LaYSbTe (R3m)
functional: r2SCAN+rVV10
main component Vzz of the EFG tensor at La: 0.57 ×10²¹ V/m²
lanthanum electric field gradient (EFG) asymmetry parameter: 0.00
La quadrupolar coupling magnitude: 2.82 MHz
highest zero-field quadrupole resonance frequency of the La nuclei: 0.604 MHz
main component Vzz of the EFG tensor at Y: 0.14 ×10²¹ V/m²
yttrium electric field gradient (EFG) asymmetry parameter: 0.00

BaMgHF3 (Cmcm)
functional: r²SCAN
main component Vzz of the EFG tensor at Ba: 8.62 ×10²¹ V/m²
barium electric field gradient (EFG) asymmetry parameter: 0.46
Ba quadrupolar coupling magnitude: 49.2 MHz
highest zero-field quadrupole resonance frequency of the Ba nuclei: 25.4 MHz
main component Vzz of the EFG tensor at Mg: 1.58 ×10²¹ V/m²
magnesium electric field gradient (EFG) asymmetry parameter: 0.15

CuPS3 (C2/m)
functional: r2SCAN+rVV10
main component Vzz of the EFG tensor at Cu: -0.36 ×10²¹ V/m²
copper electric field gradient (EFG) asymmetry parameter: 0.37
Cu quadrupolar coupling magnitude: 1.91 MHz
highest zero-field quadrupole resonance frequency of the Cu nuclei: 0.979 MHz
main component Vzz of the EFG tensor at P: -1.40 ×10²¹ V/m²
phosphorus electric field gradient (EFG) asymmetry parameter: 0.08

Y3In (Immm)
functional: r²SCAN
main component Vzz of the EFG tensor at In: 1.17 ×10²¹ V/m²
indium electric field gradient (EFG) asymmetry parameter: 0.80
In quadrupolar coupling magnitude: 21.9 MHz
highest zero-field quadrupole resonance frequency of the In nuclei: 3.45 MHz

TiMo3Ga2C2 (P3m1)
functional: r²SCAN
main component Vzz of the EFG tensor at Ti: 2.45 ×10²¹ V/m²
titanium electric field gradient (EFG) asymmetry parameter: 0.00
Ti quadrupolar coupling magnitude: 14.6 MHz
highest zero-field quadrupole resonance frequency of the Ti nuclei: 3.13 MHz

bromide of Millon's base (Hg2NBr)
functional: r2SCAN+rVV10
main component Vzz of the EFG tensor at N: 0.67 ×10²¹ V/m²
nitrogen electric field gradient (EFG) asymmetry parameter: 0.00
N quadrupolar coupling magnitude: 0.330 MHz
highest zero-field quadrupole resonance frequency of the N nuclei: 0.248 MHz

Rh6In3Sn2B2 (P-62m)
functional: r²SCAN
main component Vzz of the EFG tensor at Sn: 10.1 ×10²¹ V/m²
tin electric field gradient (EFG) asymmetry parameter: 0.00

Rb3TlSb2 (Ibam)
functional: r2SCAN+rVV10
main component Vzz of the EFG tensor at Tl: -1.31 ×10²¹ V/m²
thallium electric field gradient (EFG) asymmetry parameter: 0.69
main component Vzz of the EFG tensor at Sb: -31.8 ×10²¹ V/m²
antimony electric field gradient (EFG) asymmetry parameter: 0.23
Sb quadrupolar coupling magnitude: 418 MHz
highest zero-field quadrupole resonance frequency of the Sb nuclei: 124 MHz

CaSi7N10 (Pc)
functional: r²SCAN
main component Vzz of the EFG tensor at Ca: -2.92 ×10²¹ V/m²
calcium electric field gradient (EFG) asymmetry parameter: 0.57
Ca quadrupolar coupling magnitude: 2.88 MHz
highest zero-field quadrupole resonance frequency of the Ca nuclei: 0.595 MHz

Y4Cu3Zn (Pmmm)
functional: r²SCAN
main component Vzz of the EFG tensor at Zn: 0.28 ×10²¹ V/m²
zinc electric field gradient (EFG) asymmetry parameter: 0.00
Zn quadrupolar coupling magnitude: 0.817 MHz
highest zero-field quadrupole resonance frequency of the Zn nuclei: 0.245 MHz

Cd7(HPO4)2(PO4)2(SeO3)2 (P2_1/c)
functional: r²SCAN
main component Vzz of the EFG tensor at H: 2.71 ×10²¹ V/m²
hydrogen electric field gradient (EFG) asymmetry parameter: 0.11
H quadrupolar coupling magnitude: 0.187 MHz
highest zero-field quadrupole resonance frequency of the H nuclei: 0.146 MHz
main component Vzz of the EFG tensor at Se: -35.3 ×10²¹ V/m²
selenium electric field gradient (EFG) asymmetry parameter: 0.13

ScMg4Zr2 (I4/mmm)
functional: r²SCAN
main component Vzz of the EFG tensor at Sc: 0.92 ×10²¹ V/m²
scandium electric field gradient (EFG) asymmetry parameter: 0.01
Sc quadrupolar coupling magnitude: 4.90 MHz
highest zero-field quadrupole resonance frequency of the Sc nuclei: 1.05 MHz
main component Vzz of the EFG tensor at Zr: 0.77 ×10²¹ V/m²
zirconium electric field gradient (EFG) asymmetry parameter: 0.03

Ca3NiCu3 (C2/m)
functional: r²SCAN
main component Vzz of the EFG tensor at Ni: 1.17 ×10²¹ V/m²
nickel electric field gradient (EFG) asymmetry parameter: 0.16
Ni quadrupolar coupling magnitude: 4.57 MHz
highest zero-field quadrupole resonance frequency of the Ni nuclei: 2.30 MHz

SrLaCuTeSe2 (Cmcm)
functional: r2SCAN+rVV10
main component Vzz of the EFG tensor at Te: -13.4 ×10²¹ V/m²
tellurium electric field gradient (EFG) asymmetry parameter: 0.48
main component Vzz of the EFG tensor at Se: 10.9 ×10²¹ V/m²
selenium electric field gradient (EFG) asymmetry parameter: 0.07

LiAgUCl6 (P-31c)
functional: r2SCAN+U
main component Vzz of the EFG tensor at Cl: -5.12 ×10²¹ V/m²
chlorine electric field gradient (EFG) asymmetry parameter: 0.99
Cl quadrupolar coupling magnitude: 10.1 MHz
highest zero-field quadrupole resonance frequency of the Cl nuclei: 5.82 MHz

SrZn2Si2 (I4/mmm)
functional: r²SCAN
main component Vzz of the EFG tensor at Sr: 2.51 ×10²¹ V/m²
strontium electric field gradient (EFG) asymmetry parameter: 0.00
Sr quadrupolar coupling magnitude: 18.5 MHz
highest zero-field quadrupole resonance frequency of the Sr nuclei: 3.09 MHz
main component Vzz of the EFG tensor at Zn: -2.64 ×10²¹ V/m²
zinc electric field gradient (EFG) asymmetry parameter: 0.00

Nb2V4Ge3C3 (C2/c)
functional: r²SCAN
main component Vzz of the EFG tensor at Nb: -1.42 ×10²¹ V/m²
niobium electric field gradient (EFG) asymmetry parameter: 0.27
Nb quadrupolar coupling magnitude: 11.0 MHz
highest zero-field quadrupole resonance frequency of the Nb nuclei: 1.82 MHz

Cu4ZnFeGe2S8 (Amm2)
functional: r²SCAN
main component Vzz of the EFG tensor at Cu: -1.54 ×10²¹ V/m²
copper electric field gradient (EFG) asymmetry parameter: 0.09
Cu quadrupolar coupling magnitude: 8.18 MHz
highest zero-field quadrupole resonance frequency of the Cu nuclei: 4.10 MHz
main component Vzz of the EFG tensor at Zn: 2.29 ×10²¹ V/m²
zinc electric field gradient (EFG) asymmetry parameter: 0.06

Rb2LiTiSb2 (Ibam)
functional: r2SCAN+rVV10
main component Vzz of the EFG tensor at Sb: 9.56 ×10²¹ V/m²
antimony electric field gradient (EFG) asymmetry parameter: 0.44
Sb quadrupolar coupling magnitude: 126 MHz
highest zero-field quadrupole resonance frequency of the Sb nuclei: 36.4 MHz

cesium nickel ferrocyanide (Cs2NiFe(CN)6) (Fm-3m)
functional: r²SCAN
main component Vzz of the EFG tensor at Cs: 0.00 ×10²¹ V/m²
main component Vzz of the EFG tensor at Ni: 0.00 ×10²¹ V/m²
main component Vzz of the EFG tensor at Fe: 0.00 ×10²¹ V/m²
main component Vzz of the EFG tensor at C: -5.98 ×10²¹ V/m²
carbon electric field gradient (EFG) asymmetry parameter: 0.00
main component Vzz of the EFG tensor at N: -5.30 ×10²¹ V/m²

PbPtCl6 (R-3m)
functional: r2SCAN+rVV10
main component Vzz of the EFG tensor at Pb: -20.7 ×10²¹ V/m²
lead electric field gradient (EFG) asymmetry parameter: 0.00
main component Vzz of the EFG tensor at Cl: 25.7 ×10²¹ V/m²
chlorine electric field gradient (EFG) asymmetry parameter: 0.43
Cl quadrupolar coupling magnitude: 50.8 MHz
highest zero-field quadrupole resonance frequency of the Cl nuclei: 26.2 MHz

CsSeS (P-1)
functional: r2SCAN+rVV10
main component Vzz of the EFG tensor at S: 27.4 ×10²¹ V/m²
sulfur electric field gradient (EFG) asymmetry parameter: 0.27
S quadrupolar coupling magnitude: 45.9 MHz
highest zero-field quadrupole resonance frequency of the S nuclei: 23.2 MHz

BaLuGe4N7 (P6_3mc)
functional: r²SCAN
main component Vzz of the EFG tensor at Ba: 0.133 ×10²¹ V/m²
barium electric field gradient (EFG) asymmetry parameter: 0.00
Ba quadrupolar coupling magnitude: 0.756 MHz
highest zero-field quadrupole resonance frequency of the Ba nuclei: 0.378 MHz
main component Vzz of the EFG tensor at Lu: -1.64 ×10²¹ V/m²
lutetium electric field gradient (EFG) asymmetry parameter: 0.00

PtAl (C2/m)
functional: r²SCAN
main component Vzz of the EFG tensor at Al: -1.33 ×10²¹ V/m²
aluminum electric field gradient (EFG) asymmetry parameter: 0.11
Al quadrupolar coupling magnitude: 4.73 MHz
highest zero-field quadrupole resonance frequency of the Al nuclei: 1.42 MHz

Rb2CaVCl6 (Fm-3m)
functional: r2SCAN+U+rVV10
main component Vzz of the EFG tensor at Cl: 6.42 ×10²¹ V/m²
chlorine electric field gradient (EFG) asymmetry parameter: 0.00
Cl quadrupolar coupling magnitude: 12.7 MHz
highest zero-field quadrupole resonance frequency of the Cl nuclei: 6.34 MHz

Tl3Pb2BiSe6 (C2/m)
functional: r2SCAN+rVV10
main component Vzz of the EFG tensor at Pb: 2.31 ×10²¹ V/m²
lead electric field gradient (EFG) asymmetry parameter: 0.41
main component Vzz of the EFG tensor at Bi: 2.18 ×10²¹ V/m²
bismuth electric field gradient (EFG) asymmetry parameter: 0.40
Bi quadrupolar coupling magnitude: 22.2 MHz
highest zero-field quadrupole resonance frequency of the Bi nuclei: 3.65 MHz

CsBaCrCl6 (P312)
functional: r2SCAN+U+rVV10
main component Vzz of the EFG tensor at Cs: -2.68 ×10²¹ V/m²
cesium electric field gradient (EFG) asymmetry parameter: 0.00
Cs quadrupolar coupling magnitude: 0.222 MHz
highest zero-field quadrupole resonance frequency of the Cs nuclei: 0.048 MHz
main component Vzz of the EFG tensor at Ba: 10.7 ×10²¹ V/m²
barium electric field gradient (EFG) asymmetry parameter: 0.00

MnFe2 (Cmcm)
functional: r²SCAN
main component Vzz of the EFG tensor at Mn: -0.59 ×10²¹ V/m²
manganese electric field gradient (EFG) asymmetry parameter: 0.57
Mn quadrupolar coupling magnitude: 4.69 MHz
highest zero-field quadrupole resonance frequency of the Mn nuclei: 1.33 MHz

C9H13ClO4 (P2_1)
functional: r2SCAN+rVV10
main component Vzz of the EFG tensor at Cl: 33.5 ×10²¹ V/m²
chlorine electric field gradient (EFG) asymmetry parameter: 0.04
Cl quadrupolar coupling magnitude: 66.2 MHz
highest zero-field quadrupole resonance frequency of the Cl nuclei: 33.1 MHz

Ba2LaAl2P4 (C2/m)
functional: r2SCAN+rVV10
main component Vzz of the EFG tensor at Ba: -2.04 ×10²¹ V/m²
barium electric field gradient (EFG) asymmetry parameter: 0.72
Ba quadrupolar coupling magnitude: 11.7 MHz
highest zero-field quadrupole resonance frequency of the Ba nuclei: 6.31 MHz
main component Vzz of the EFG tensor at La: 15.1 ×10²¹ V/m²
lanthanum electric field gradient (EFG) asymmetry parameter: 0.07

Y4SeS5 (Immm)
functional: r2SCAN+rVV10
main component Vzz of the EFG tensor at Se: 2.76 ×10²¹ V/m²
selenium electric field gradient (EFG) asymmetry parameter: 0.41

FrCuCrTe3 (P2_1/m)
functional: r2SCAN+rVV10
main component Vzz of the EFG tensor at Fr: -19.2 ×10²¹ V/m²
francium electric field gradient (EFG) asymmetry parameter: 0.67
main component Vzz of the EFG tensor at Cu: -2.36 ×10²¹ V/m²
copper electric field gradient (EFG) asymmetry parameter: 0.91
Cu quadrupolar coupling magnitude: 12.6 MHz
highest zero-field quadrupole resonance frequency of the Cu nuclei: 7.09 MHz